DFT results

r2SCAN run on Al3In5Ga2As10 [#6] finished: calculated band gap = 0.6 eV
PBE run on WC, (11-20) surface slab, about 9 Å thick, with As for the outermost C finished: calculated band gap = 0.0 eV
HSE06@PBE run on BaCl2, (10-10) surface slab, about 14 Å thick, with I for the outermost Cl finished: calculated band gap = 4.6 eV
PBE+D3 run on CuSn4 [Ccce], (110) surface, 11.1 Å film finished: calculated band gap = 0.0 eV